First-principles data

[DFT-r2SCAN] amorphous Si0.56Ca0.27B0.11Al0.06O0.72N0.62 (remark: a learned potential made the glass): static dielectric constant = 9.165